## VCr4ReAs2 [P-4m2]
PBE results
bulk modulus: 234 GPa

## orthorhombic In₂NiTb [Cmcm]
PBE results
bulk modulus: 81 GPa